1. SnAu2Sb2 (space group R-3m), neutral missing Au atom, 35-atom cell, from the pure elements: DFT (r2SCAN) formation energy 0.60 eV
2. AlGa4CuO8 (space group F-43m), neutral Al on the Ga site, 28-atom cell, from the pure elements: DFT (LDA) (remark: doubtful: it includes the strain energy of another functional's geometry) formation energy -2.98 eV
3. Rh7Nb (space group Fm-3m), neutral missing Nb atom, 32-atom cell, Nb-rich: DFT (r2SCAN) formation energy 2.70 eV
4. Al7CoTa2Ti2 (space group Imm2), neutral missing Ti atom (site 1 of 2), 24-atom cell, from the pure elements: PET-OMat-S (machine-learned potential) formation energy 2.13 eV
5. ordered Mg1.5Zn0.5SnO4 (space group Imm2), neutral missing O atom (next to 2 Mg, 1 Sn and 1 Zn), 28-atom cell, from the pure elements: r²SCAN+D3(BJ) formation energy 4.97 eV
6. Ta5Zr3C8 (space group Cm), neutral missing Ta atom (site 2 of 5), 48-atom cell, from the pure elements: hybrid DFT (HSE06) (remark: doubtful: it includes the strain energy of another functional's geometry) formation energy 6.41 eV
7. Pb4Sn3Se2Te5 (space group Cm), neutral Te vacancy (site 3 of 5), 42-atom cell, from the pure elements: DFT (r2SCAN) (remark: doubtful: it includes the strain energy of another functional's geometry) formation energy 2.16 eV
8. Pd5MgSrP2 (space group P4/mmm), neutral Mg self-interstitial, 36-atom cell, from the pure elements: PET-OMat-S (machine-learned potential) formation energy 2.37 eV
9. Mg2Pb5S5Se2 (space group Cm), neutral Se-on-S antisite (site 4 of 5), 42-atom cell, from the pure elements: PET-OMat-S (machine-learned potential) formation energy 0.08 eV
10. ZrPd6Zn (space group P4/mmm), neutral O interstitial, 32-atom cell, from the pure elements: r²SCAN+rVV10 formation energy -0.88 eV
11. Al3NiRh2TiHf2 (space group Amm2), neutral Al on the Rh site, 27-atom cell, from the pure elements: rev-vdW-DF2 (remark: doubtful: it includes the strain energy of another functional's geometry) formation energy 1.32 eV
12. YPdAuAg (space group I-4m2), neutral Y vacancy, 32-atom cell, from the pure elements: DFT (r2SCAN) formation energy 2.91 eV
13. MnCoAl2 (space group Fm-3m), neutral Al vacancy, 32-atom cell, from the pure elements: DFT (r2SCAN) formation energy 1.03 eV
14. Al4Ga3AgCa2 (space group P-4m2), neutral Al self-interstitial, 30-atom cell, from the pure elements: hybrid DFT (HSE06) (remark: doubtful: it includes the strain energy of another functional's geometry) formation energy 2.00 eV
15. ordered In1.5Al0.5O3 (space group P-6m2), neutral Al on the In site (5-fold site), 30-atom cell, from the pure elements: hybrid DFT (HSE06) (remark: doubtful: it includes the strain energy of another functional's geometry) formation energy -4.57 eV
16. Zr3Nb2CN4 (space group Cm), neutral N vacancy (site 1 of 4), 30-atom cell, from the pure elements: hybrid DFT (HSE06) (remark: doubtful: it includes the strain energy of another functional's geometry) formation energy 2.14 eV
17. Tl2CO3 (space group C2/m), neutral O interstitial, 36-atom cell, from the pure elements: SCAN (remark: doubtful: it includes the strain energy of another functional's geometry) formation energy 0.35 eV
18. La3Rh2CuIn3 (space group P31m), neutral In-on-La antisite, 27-atom cell, from the pure elements: DFT (r2SCAN) formation energy 1.64 eV
19. Y4CNSe2 (space group P2/m), neutral Y self-interstitial, 32-atom cell, from the pure elements: DFT-PBEsol formation energy 5.75 eV
20. MgCaSrPAs (space group Cmc21), neutral Sr on the Ca site, 60-atom cell, from the pure elements: DFT (LDA) (remark: doubtful: it includes the strain energy of another functional's geometry) formation energy 0.05 eV
21. CaSn4Se5 (space group Immm), neutral Se vacancy (site 1 of 3), 30-atom cell, from the pure elements: TM (remark: doubtful: it includes the strain energy of another functional's geometry) formation energy 2.92 eV
22. Ba2GaBi5 (space group I4mm), neutral Ga vacancy, 32-atom cell, from the pure elements: DFT-PBEsol formation energy 0.20 eV
23. ordered MoS0.25SeTe0.75 (space group Cm), neutral Mo on the Te site (site 1 of 3), 24-atom cell, from the pure elements: hybrid DFT (HSE06) (remark: doubtful: it includes the strain energy of another functional's geometry) formation energy 4.17 eV
24. ordered Hf0.5Zr0.5Sb0.5As0.5 (space group P-3m1), neutral Sb self-interstitial, 32-atom cell, from the pure elements: hybrid DFT (HSE06) (remark: doubtful: it includes the strain energy of another functional's geometry) formation energy 4.68 eV